Computed values

Calculations on Cd3Zn2STe4 (space group Cm) (-2.4% biaxial strain in the (010) plane) with PET-MAD-S 1.6 (machine-learned potential) yield a lowest zone-center optical phonon frequency (negative if imaginary) of 30.89 1/cm.
With HSE, we obtain for tetragonal NiPdMg₂ (space group No. 123) a lowest zone-center optical phonon frequency (negative if imaginary) of 120.1 1/cm.
Calculations on rock-salt yttrium(III) nitride (+3.6% [001]/[110] shear strain) with r²SCAN yield a lowest zone-center optical phonon frequency (negative if imaginary) of 190.0 1/cm.
With PET-OMat-S (machine-learned potential), we obtain for orthorhombic GaSeS (space group No. 53) a lowest zone-center optical phonon frequency (negative if imaginary) of 41.57 1/cm.
With HSE, we obtain for tetragonal Au₈ZrHf (space group No. 83) a lowest zone-center optical phonon frequency (negative if imaginary) of 53.37 1/cm.
With HISS, we obtain for tetragonal Al₄Rh₃Ru (space group No. 123) (at the lattice parameters of RuCo₃Al₄) a lowest zone-center optical phonon frequency (negative if imaginary) of 123.8 1/cm.
Calculations on Nb5Zn (space group P-62m) (on the lattice of Zr5Zn) with GGA-PBEsol yield a lowest zone-center optical phonon frequency (negative if imaginary) of -40.74 1/cm.
Calculations on tetragonal Ga₃Ni₂Co (space group No. 123) (at a pressure of 6 GPa) with SevenNet-0 (machine-learned potential) yield a lowest zone-center optical phonon frequency (negative if imaginary) of 104.5 1/cm.
Calculations on MgCu2SnSSe3 (space group Cm) with r²SCAN yield a lowest zone-center optical phonon frequency (negative if imaginary) of 60.43 1/cm.
With SevenNet-0 (machine-learned potential), we obtain for tetragonal InLu₅ (space group No. 123) (at the lattice parameters of Y₅In) a lowest zone-center optical phonon frequency (negative if imaginary) of 19.15 1/cm.
With PET-OMAD-S (machine-learned potential), we obtain for BaCu2As2 (space group P4/nmm) a lowest zone-center optical phonon frequency (negative if imaginary) of 29.07 1/cm.
With GGA-PBEsol, we obtain for hexagonal Al₃IrTa₂ (space group No. 194) a lowest zone-center optical phonon frequency (negative if imaginary) of 54.78 1/cm, a phonon-limited in-plane resistivity ρab at room temperature of 67.56 uOhm cm, a phonon contribution to the c-axis resistivity at room temperature of 31.45 uOhm cm, a total EPC strength λ of 0.477 and a mean free path of electrons at room temperature of 3.934 nm.
With PET-OMAD-S (machine-learned potential), we obtain for tetragonal Ga₃RhLa (space group No. 107) (at the lattice parameters of LaRhSi₃) a lowest zone-center optical phonon frequency (negative if imaginary) of 65.25 1/cm.
With r²SCAN, we obtain for CdHg2Zn2Te5 (space group Imm2) a lowest zone-center optical phonon frequency (negative if imaginary) of 15.02 1/cm, an isotropic average of the lattice thermal conductivity tensor at room temperature of 1.121 W m-1 K-1 and an average κL at room temperature (isotopically pure) of 1.135 W m-1 K-1.
With DFT-LDA, we obtain for Ni3Si (space group Pm-3m) a lowest zone-center optical phonon frequency (negative if imaginary) of 212.4 1/cm.
Calculations on rhombohedral ZnHg₂Cd₂Te₅ (space group No. 160) with Stillinger-Weber (force field) yield a lowest zone-center optical phonon frequency (negative if imaginary) of 23.98 1/cm.
Calculations on monoclinic Li₅H₄F (space group No. 12) with PET-MAD-S 1.6 (machine-learned potential) yield a lowest zone-center optical phonon frequency (negative if imaginary) of 234.9 1/cm.
With r²SCAN, we obtain for monoclinic SnLiBr₃ (space group No. 11) (+3.38% [100]/[010] shear strain) a lowest zone-center optical phonon frequency (negative if imaginary) of 26.25 1/cm, a one-third of the trace of the high-frequency dielectric tensor of 3.850 and a static refractive index n(0) averaged over directions of 1.962.
With GGA-PBEsol, we obtain for rhombohedral AlAg₂Sr (space group No. 166) a lowest zone-center optical phonon frequency (negative if imaginary) of 78.34 1/cm, a phonon-limited in-plane resistivity ρab at room temperature of 8.132 uOhm cm, a phonon contribution to the c-axis resistivity at room temperature of 37.87 uOhm cm, a total EPC strength λ of 0.400 and a mean free path of electrons at room temperature of 10.41 nm.
With r²SCAN, we obtain for trigonal Al₅Pt (space group No. 164) (at the lattice parameters of NiAl₅) a lowest zone-center optical phonon frequency (negative if imaginary) of 79.69 1/cm.
Calculations on tetragonal Ti₂AgAs₃ (space group No. 115) with GGA-PBEsol yield a lowest zone-center optical phonon frequency (negative if imaginary) of 65.08 1/cm.
Calculations on InAl2NAs2 (space group Imm2) (-1.5% biaxial strain in the (100) plane) with PET-OMat-S (machine-learned potential) yield a lowest zone-center optical phonon frequency (negative if imaginary) of 96.93 1/cm.
Calculations on cubic InCoIrLu (space group No. 216) with SevenNet-l3i5 (machine-learned potential) yield a lowest zone-center optical phonon frequency (negative if imaginary) of 68.65 1/cm.
Calculations on TiNbP2 (space group P-3m1) with r²SCAN yield a lowest zone-center optical phonon frequency (negative if imaginary) of 210.9 1/cm, a phonon-limited in-plane resistivity ρab at room temperature of 40.41 uOhm cm, a phonon contribution to the c-axis resistivity at room temperature of 31.74 uOhm cm, a total EPC strength λ of 0.516 and a mean free path of electrons at room temperature of 3.197 nm.